DFT results

With harmonic transition-state theory on optB88-vdW//rev-vdW-DF2, we obtain for breakdown of Al(CH3)3 already adsorbed on platinum (111) into Al(CH3)2* and CH3* (remark: the same calculation in rev-vdW-DF2 missed its lab check on barriers; a bond is so stretched that an adsorbate may be little more than its pieces; a reactant or product has no intact minimum; further bonds break past the saddle) a log10(kf/s⁻¹) at 200 °C of 12.1, a log10(kf/s⁻¹) at 300 °C of 12.2 and a log10(kf/s⁻¹) at 400 °C of 12.3.
With harmonic transition-state theory on optB88-vdW//rev-vdW-DF2, we obtain for the reaction AlH(Cp)* → Al(Cp)* + H* on Al/Ru-terminated RuAl(110) (remark: the same calculation in rev-vdW-DF2 missed its lab check on barriers; an adsorbate's ring lies on the surface, and has nearly left its metal) a log10(kf/s⁻¹) at 200 °C of 11.9, a log10(kf/s⁻¹) at 300 °C of 12.1 and a log10(kf/s⁻¹) at 400 °C of 12.3.
Calculations on the reaction CH3CH2I* → C2H5* + I* on Rh(111) precovered with 9.9 F per nm² (1.01 nm² cell) with harmonic transition-state theory on r2SCAN+rVV10//rev-vdW-DF2 (remark: the same calculation in rev-vdW-DF2 missed its lab check on clean surfaces' barriers; the slab's lower magnetic state isn't used) yield a log10(kf/s⁻¹) at 200 °C of 8.7, a log10(kf/s⁻¹) at 300 °C of 9.5, a log10(kf/s⁻¹) at 400 °C of 10.0 and a log10 of the reverse rate coefficient in s⁻¹ per surface site at 300 °C, for unit coverages of the reacting species of 4.4.
Calculations on the dissociation of adsorbed H2O into adsorbed OH and H on Ru(10-15) at an EtCp precoverage of 1.8 nm⁻² (in-plane cell area 1.69 nm²) with harmonic transition-state theory on rev-vdW-DF2 (remark: this method missed its lab check on clean surfaces' barriers) yield a log10(kf/s⁻¹) at 200 °C of 7.9, a log10(kf/s⁻¹) at 300 °C of 8.7, a log10(kf/s⁻¹) at 400 °C of 9.3 and a log10 of the reverse rate coefficient in s⁻¹ per surface site at 300 °C, for unit coverages of the reacting species of 0.7.
Calculations on the reaction MoCp(CO)2(NO)* → Mo(CO)2(NO)* + (Cp)* on Mo(110) precovered with 9.1 CO per nm² (1.75 nm² cell) with harmonic transition-state theory on rev-vdW-DF2 (remark: this method missed its lab check on clean surfaces' barriers; an adsorbed state may be short-lived; a lower path may have been missed; only an estimate, as no saddle converged; may be too fast, as any rise to the separated fragments isn't counted) yield a log10(kf/s⁻¹) at 200 °C of -31.6, a log10(kf/s⁻¹) at 300 °C of -23.1 and a log10(kf/s⁻¹) at 400 °C of -17.1.
Calculations on the reaction Ir(MeCp)(chd)* → Ir(chd)* + (MeCp)* on Ir(211) precovered with 7.7 NH per nm² (1.82 nm² cell, chd: 1,3-cyclohexadiene) with harmonic transition-state theory on optB88-vdW//rev-vdW-DF2 (remark: the same calculation in rev-vdW-DF2 missed its lab check on clean surfaces' barriers; an adsorbate's ring lies on the surface, and has nearly left its metal; the barrier may be far too high, as the path may not begin at the reactant's lowest pose; may be too fast, as any rise to the separated fragments isn't counted) yield a log10(kf/s⁻¹) at 200 °C of 4.6, a log10(kf/s⁻¹) at 300 °C of 6.0 and a log10(kf/s⁻¹) at 400 °C of 7.0.
Calculations on the reaction Ir(cyclo[C(CHCH3)CHCHCHCH])(cod)* → Ir(cod)* + cyclo[C(CHCH3)CHCHCHCH]* on Al/Ir-terminated IrAl(110) (cod: 1,5-cyclooctadiene) with harmonic transition-state theory on r2SCAN+rVV10//rev-vdW-DF2 (remark: the same calculation in rev-vdW-DF2 missed its lab check on barriers; an adsorbate's ring lies on the surface, and has nearly left its metal) yield a log10(kf/s⁻¹) at 200 °C of 12.7, a log10(kf/s⁻¹) at 300 °C of 12.9 and a log10(kf/s⁻¹) at 400 °C of 13.0.
With harmonic transition-state theory on r2SCAN+rVV10//rev-vdW-DF2, we obtain for the ZrBr2* → ZrBr* + Br* elementary reaction on Si-terminated ZrSi2 ((021) facet, axes c < a < b) (remark: the same calculation in rev-vdW-DF2 missed its lab check on barriers) a log10(kf/s⁻¹) at 200 °C of 3.7, a log10(kf/s⁻¹) at 300 °C of 5.2, a log10(kf/s⁻¹) at 400 °C of 6.3 and a log10 of the reverse rate coefficient in s⁻¹ per surface site at 300 °C, for unit coverages of the reacting species of 5.3.
With harmonic transition-state theory on RPBE//rev-vdW-DF2, we obtain for the reaction Ni(acac)2* → Ni(acac)* + acac* on Ni/Si-terminated NiSi(111) precovered with 7.8 Ni per nm² (1.54 nm² cell, acac: acetylacetonate) (remark: the surface itself rearranges; DFT didn't follow the whole path; may be too fast, as any rise to the separated fragments isn't counted) a log10(kf/s⁻¹) at 200 °C of 8.9, a log10(kf/s⁻¹) at 300 °C of 9.7, a log10(kf/s⁻¹) at 400 °C of 10.3 and a log10 of the reactive sticking coefficient at 300 °C of -8.3.
Calculations on 1-dimethylamino-2-propoxide ligand loss from AlH(dmap)* on Al-terminated NiAl(100), leaving AlH* and dmap* on the surface (dmap: 1-dimethylamino-2-propoxide) with harmonic transition-state theory on optB88-vdW//rev-vdW-DF2 (remark: the same calculation in rev-vdW-DF2 missed its lab check on barriers) yield a log10(kf/s⁻¹) at 200 °C of 1.0, a log10(kf/s⁻¹) at 300 °C of 3.1, a log10(kf/s⁻¹) at 400 °C of 4.6 and a log10 of the reverse rate coefficient in s⁻¹ per surface site at 300 °C, for unit coverages of the reacting species of 1.6.
Calculations on the reaction Al(acac)(CH3)* → Al(acac)* + CH3* on Al-terminated Ni2Al3(10-11) (acac: acetylacetonate) with harmonic transition-state theory on r2SCAN+rVV10//rev-vdW-DF2 (remark: the same calculation in rev-vdW-DF2 missed its lab check on barriers; only an estimate, as no saddle converged) yield a log10(kf/s⁻¹) at 200 °C of 1.1, a log10(kf/s⁻¹) at 300 °C of 3.1, a log10(kf/s⁻¹) at 400 °C of 4.5 and a log10 of the reverse rate coefficient in s⁻¹ per surface site at 300 °C, for unit coverages of the reacting species of 7.1.
Calculations on the reaction Ni(CH2CHCH2)(Cp)* → Ni(cyclo[CCHCHCHCH])(CH2CHCH2)* + H* on Si-terminated NiSi2(111) precovered with 5.2 CH3 per nm² (in-plane cell area 1.15 nm²) with harmonic transition-state theory on rev-vdW-DF2 (remark: this method missed its lab check on clean surfaces' barriers; only an estimate, as no saddle converged; may be too fast, as any rise to the separated fragments isn't counted) yield a log10(kf/s⁻¹) at 200 °C of 6.1, a log10(kf/s⁻¹) at 300 °C of 7.4, a log10(kf/s⁻¹) at 400 °C of 8.4 and a log10(reaction probability per collision from the gas) at 300 °C, site blocking by the layer ignored of -5.9.
Calculations on decomposition of SiH3N(CH3)2* to N(CH3)2* + SiH3* on C54-structured TiSi2(111) with Si termination and a precoverage of 10.3 Cl/nm² (in-plane cell area 1.36 nm²) with harmonic transition-state theory on rev-vdW-DF2 (remark: this method missed its lab check on clean surfaces' barriers; the surface itself rearranges; the layer rearranges into a lower form than its reference; it may split as it lands; the layer has a lower arrangement that the search missed; the barrier may be too high, as the path starts above the reactants' lowest state; counts from the reactant's rearranged layer; the top may be too high, as its layer is in a higher form than the reactant's; may include a further rebuilding of the surface; DFT didn't follow the whole path; may be too fast, as any rise to the separated fragments isn't counted) yield a log10(kf/s⁻¹) at 200 °C of -18.9, a log10(kf/s⁻¹) at 300 °C of -13.8 and a log10(kf/s⁻¹) at 400 °C of -10.2.
Calculations on the reaction HfCp2(NH)* + H* → HfCp(NH)* + CpH* on Hf/N-terminated HfN(100) with harmonic transition-state theory on r2SCAN+rVV10//rev-vdW-DF2 (remark: the same calculation in rev-vdW-DF2 missed its lab check on barriers; an adsorbate's ring lies on the surface, and has nearly left its metal; the saddle is only one stage's, and another may be higher; the barrier may be far too high, as the path may not begin at the reactant's lowest pose; DFT didn't follow the whole path) yield a log10 of the site-normalized forward rate constant in s⁻¹ at unit coverages, 200 °C of -10.4, a log10 of the site-normalized forward rate constant in s⁻¹ at unit coverages, 300 °C of -6.4 and a log10 of the site-normalized forward rate constant in s⁻¹ at unit coverages, 400 °C of -3.5.
Calculations on the reaction SiH3N(CH3)2* → N(CH3)2* + SiH3* on Si-terminated CoSi2(111) precovered with 4.0 (Cp) per nm² (1.49 nm² cell) with harmonic transition-state theory on RPBE//rev-vdW-DF2 (remark: an adsorbed state may be short-lived; the layer has a lower arrangement that the search missed; the barrier may be too high, as the path starts above the reactants' lowest state; the barrier may be too low, as DFT didn't follow the whole path; may be too fast, as any rise to the separated fragments isn't counted; the reactant is unbound in this method, so this means little) yield a log10(kf/s⁻¹) at 200 °C of -16.5, a log10(kf/s⁻¹) at 300 °C of -11.4 and a log10(kf/s⁻¹) at 400 °C of -7.8.
Calculations on the MoF6* → MoF5* + F* step on Si-terminated Mo3Si(110) at a N(CH3)2 precoverage of 3.0 nm⁻² (in-plane cell area 1.35 nm²) with harmonic transition-state theory on rev-vdW-DF2 (remark: this method missed its lab check on clean surfaces' barriers; the layer rearranges into a higher form than its reference, and a lower one may exist; may be too fast, as any rise to the separated fragments isn't counted) yield a log10(kf/s⁻¹) at 200 °C of 6.3, a log10(kf/s⁻¹) at 300 °C of 7.3 and a log10(kf/s⁻¹) at 400 °C of 8.0.
Calculations on the Ni(CH2CHCH2)(CH2CCH2)–H bond-breaking step Ni(CH2CHCH2)2* → Ni(CH2CHCH2)(CH2CCH2)* + H* on Ni-terminated δ-Ni2Si(100) (b < a < c) with 5.7 Cl nm⁻² preadsorbed (in-plane cell area 1.05 nm²) with harmonic transition-state theory on RPBE//rev-vdW-DF2 (remark: the layer rearranges into a higher form than its reference, and a lower one may exist; DFT didn't follow the whole path; may be too fast, as any rise to the separated fragments isn't counted; the reactant is unbound in this method, so this means little) yield a log10(kf/s⁻¹) at 200 °C of 1.6, a log10(kf/s⁻¹) at 300 °C of 3.6 and a log10(kf/s⁻¹) at 400 °C of 5.1.